{"formula": "Ge1 Lu2 O5", "sg": "Pnma, orthorhombic", "xc": "r²SCAN", "mean on-site force constant Φii of Lu [N/m]": 231, "mean on-site force constant Φii of Ge [N/m]": 510, "mean on-site force constant Φii of O [N/m]": 228}
{"formula": "4Ha-niobium diselenide", "xc": "r2SCAN+rVV10", "mean on-site force constant Φii of Nb [N/m]": 242, "mean on-site force constant Φii of Se [N/m]": 145}
{"formula": "K3PuO4(OH)2·2H2O", "sg": "P21/c, monoclinic", "xc": "r²SCAN", "mean on-site force constant Φii of K [N/m]": 43, "mean on-site force constant Φii of Pu [N/m]": 909, "mean on-site force constant Φii of O [N/m]": 301, "mean on-site force constant Φii of H [N/m]": 245}
{"formula": "Ca1 F5 Ga1", "sg": "C2/c, monoclinic", "xc": "r²SCAN", "mean on-site force constant Φii of Ca [N/m]": 147, "mean on-site force constant Φii of Ga [N/m]": 383, "mean on-site force constant Φii of F [N/m]": 129}
{"formula": "open-framework silicon (Si24)", "xc": "r²SCAN", "mean on-site force constant Φii of Si [N/m]": 219}
{"formula": "Al1 Ir1 Y1", "sg": "Pnma, orthorhombic", "xc": "r²SCAN", "mean on-site force constant Φii of Y [N/m]": 114, "mean on-site force constant Φii of Ir [N/m]": 120, "mean on-site force constant Φii of Al [N/m]": 113}
{"formula": "F8 Na5 Tl1", "sg": "I-4, tetragonal", "xc": "r²SCAN", "mean on-site force constant Φii of Na [N/m]": 60, "mean on-site force constant Φii of Tl [N/m]": 268, "mean on-site force constant Φii of F [N/m]": 81}
{"formula": "CuMgRhO4", "sg": "Imma", "xc": "r²SCAN", "mean on-site force constant Φii of Cu [N/m]": 253, "mean on-site force constant Φii of Mg [N/m]": 173, "mean on-site force constant Φii of Rh [N/m]": 537, "mean on-site force constant Φii of O [N/m]": 207}
{"formula": "YAgOTe", "sg": "P4/nmm", "xc": "r²SCAN", "mean on-site force constant Φii of Ag [N/m]": 55, "mean on-site force constant Φii of Y [N/m]": 166, "mean on-site force constant Φii of O [N/m]": 155, "mean on-site force constant Φii of Te [N/m]": 81}
{"formula": "Be2 Se1 Te1", "sg": "P-4m2, tetragonal", "xc": "r²SCAN", "mean on-site force constant Φii of Be [N/m]": 112, "mean on-site force constant Φii of Te [N/m]": 165, "mean on-site force constant Φii of Se [N/m]": 144}
{"formula": "lithium tellurite", "sg": "C2/c, monoclinic", "xc": "r2SCAN+rVV10", "mean on-site force constant Φii of Li [N/m]": 81, "mean on-site force constant Φii of Te [N/m]": 547, "mean on-site force constant Φii of O [N/m]": 220}
{"formula": "Ge1 Hf1 Ni1", "sg": "F-43m, cubic", "xc": "r²SCAN", "mean on-site force constant Φii of Hf [N/m]": 220, "mean on-site force constant Φii of Ni [N/m]": 181, "mean on-site force constant Φii of Ge [N/m]": 164}
{"formula": "Al1 In1 Se4 Zn1", "sg": "I-4, tetragonal", "xc": "r2SCAN+rVV10", "mean on-site force constant Φii of Zn [N/m]": 97, "mean on-site force constant Φii of In [N/m]": 146, "mean on-site force constant Φii of Al [N/m]": 174, "mean on-site force constant Φii of Se [N/m]": 132}
{"formula": "BaPt(SO4)2", "sg": "C2/m", "xc": "r²SCAN", "mean on-site force constant Φii of Ba [N/m]": 81, "mean on-site force constant Φii of Pt [N/m]": 398, "mean on-site force constant Φii of S [N/m]": 1204, "mean on-site force constant Φii of O [N/m]": 368}
{"formula": "S8 Sb3 Ti1", "sg": "R-3m, rhombohedral", "xc": "r2SCAN+rVV10", "mean on-site force constant Φii of Ti [N/m]": 135, "mean on-site force constant Φii of Sb [N/m]": 153, "mean on-site force constant Φii of S [N/m]": 101}
{"formula": "orthorhombic praseodymium chromite", "xc": "r2SCAN+U", "mean on-site force constant Φii of Pr [N/m]": 201, "mean on-site force constant Φii of Cr [N/m]": 373, "mean on-site force constant Φii of O [N/m]": 196}
{"formula": "Hf2Ge", "sg": "I4/mcm", "xc": "r²SCAN", "mean on-site force constant Φii of Hf [N/m]": 171, "mean on-site force constant Φii of Ge [N/m]": 175}
{"formula": "Al1 Ca2 F1 O9 Si2 Ti1", "sg": "P1, triclinic", "xc": "r²SCAN", "mean on-site force constant Φii of Ca [N/m]": 135, "mean on-site force constant Φii of Al [N/m]": 320, "mean on-site force constant Φii of Ti [N/m]": 459, "mean on-site force constant Φii of Si [N/m]": 713, "mean on-site force constant Φii of O [N/m]": 297, "mean on-site force constant Φii of F [N/m]": 161}
{"formula": "BiAsS3", "sg": "Pnma", "xc": "r2SCAN+rVV10", "mean on-site force constant Φii of Bi [N/m]": 99, "mean on-site force constant Φii of As [N/m]": 107, "mean on-site force constant Φii of S [N/m]": 90}
{"formula": "F6 Ti1 V1", "sg": "R-3, rhombohedral", "xc": "r2SCAN+U", "mean on-site force constant Φii of Ti [N/m]": 463, "mean on-site force constant Φii of V [N/m]": 264, "mean on-site force constant Φii of F [N/m]": 127}
{"formula": "Ag2 F5 Y1", "sg": "Pnma, orthorhombic", "xc": "r²SCAN", "mean on-site force constant Φii of Ag [N/m]": 53, "mean on-site force constant Φii of Y [N/m]": 270, "mean on-site force constant Φii of F [N/m]": 81}
{"formula": "SmPd2Ge2", "sg": "I4/mmm", "xc": "r²SCAN", "mean on-site force constant Φii of Sm [N/m]": 76, "mean on-site force constant Φii of Pd [N/m]": 99, "mean on-site force constant Φii of Ge [N/m]": 142}
{"formula": "As1 Cu3 S2 Se2", "sg": "Fmm2, orthorhombic", "xc": "r²SCAN", "mean on-site force constant Φii of Cu [N/m]": 71, "mean on-site force constant Φii of As [N/m]": 167, "mean on-site force constant Φii of Se [N/m]": 122, "mean on-site force constant Φii of S [N/m]": 125}
{"formula": "Cd1 O2 Zn1", "sg": "Pna21, orthorhombic", "xc": "r²SCAN", "mean on-site force constant Φii of Cd [N/m]": 147, "mean on-site force constant Φii of Zn [N/m]": 172, "mean on-site force constant Φii of O [N/m]": 176}
{"formula": "half-Heusler CePtBi", "xc": "r2SCAN+rVV10", "mean on-site force constant Φii of Ce [N/m]": 134, "mean on-site force constant Φii of Pt [N/m]": 71, "mean on-site force constant Φii of Bi [N/m]": 112}
{"formula": "B3 K1 O9 Zn4", "sg": "P2/c, monoclinic", "xc": "r²SCAN", "mean on-site force constant Φii of K [N/m]": 22, "mean on-site force constant Φii of Zn [N/m]": 199, "mean on-site force constant Φii of B [N/m]": 622, "mean on-site force constant Φii of O [N/m]": 340}
{"formula": "Gd7 O12 Y1", "sg": "I212121, orthorhombic", "xc": "r²SCAN", "mean on-site force constant Φii of Gd [N/m]": 233, "mean on-site force constant Φii of Y [N/m]": 238, "mean on-site force constant Φii of O [N/m]": 150}
{"formula": "Na1 P1 Sr1", "sg": "P-62m, hexagonal", "xc": "r2SCAN+rVV10", "mean on-site force constant Φii of Na [N/m]": 47, "mean on-site force constant Φii of Sr [N/m]": 67, "mean on-site force constant Φii of P [N/m]": 75}
{"formula": "Fe1 O7 Ru1 Y2", "sg": "Imma, orthorhombic", "xc": "r2SCAN+U", "mean on-site force constant Φii of Y [N/m]": 190, "mean on-site force constant Φii of Fe [N/m]": 219, "mean on-site force constant Φii of Ru [N/m]": 519, "mean on-site force constant Φii of O [N/m]": 196}
{"formula": "F2 O6 Rh1 S2", "sg": "P-1, triclinic", "xc": "r2SCAN+rVV10", "mean on-site force constant Φii of Rh [N/m]": 300, "mean on-site force constant Φii of S [N/m]": 1245, "mean on-site force constant Φii of O [N/m]": 396, "mean on-site force constant Φii of F [N/m]": 222}
{"formula": "Ag1 P2 S6 Sb1", "sg": "P-1, triclinic", "xc": "r2SCAN+rVV10", "mean on-site force constant Φii of Ag [N/m]": 45, "mean on-site force constant Φii of Sb [N/m]": 90, "mean on-site force constant Φii of P [N/m]": 365, "mean on-site force constant Φii of S [N/m]": 147}
{"formula": "O19 Ru4 Sr7", "sg": "C2/m, monoclinic", "xc": "r²SCAN", "mean on-site force constant Φii of Sr [N/m]": 90, "mean on-site force constant Φii of Ru [N/m]": 579, "mean on-site force constant Φii of O [N/m]": 170}